Computed values

compound, symmetry, experiment, theory, remark, magnetic moment [μB/atom]
Li4BO2I3, Cm, -, DFT (PBE), -, 0.00
ordered Cd0.125Zn0.875, P-6m2, -, DFT (r2SCAN), -, 0.00
Pd3Fe, Pmmn, "Pd3Fe (Cu3Au type, Pm-3m): saturation moment per atom 1 μB (approximate value)", DFT (r2SCAN), -, 1.06
Nb2CBi, P-3m1, -, DFT (r2SCAN), -, 0.00
LuTmO3, R32, -, DFT (PBEsol), 4f moments left out, 0.00
Ir2B, Fm-3m, -, DFT (r2SCAN), -, 0.00
LaKGeSe4, P21, -, r²SCAN+rVV10, -, 0.00
Sn2Rb2O3, R-3m, -, r²SCAN+rVV10, -, 0.00
CuAuO2, P63/mmc, -, DFT (r2SCAN), -, 0.42
Bi11Sb, Cm, -, r²SCAN+D4, -, 0.00
iron vanadate, I4/mmm, -, r²SCAN+U, -, 0.00
RuSi2P4, Cm, -, DFT (r2SCAN), -, 0.00
Ru3CeGe2, P6/mmm, -, DFT (PBE), -, 0.00
SnSr, Cmcm, -, DFT (r2SCAN), -, 0.00
Zr2CrAg3, Cm, -, DFT (PBE), -, 0.00
filled skutterudite Os4ThAs12, -, -, DFT (r2SCAN), -, 0.00